Computed values

At the HSE06 on r2SCAN geometries level, an O atom (bonded to 2 Ga and 1 Zn at 1.83 to 1.99 Å) in amorphous Ga-Zn mixed oxide with a molar Ga-to-Zn ratio of 1:1 (sample 6, generated by quenching, no defect introduced) (remark: such values missed their lab check; a learned potential made the glass) shows a quadrupole coupling C_Q of ¹⁷O of 6.06 MHz.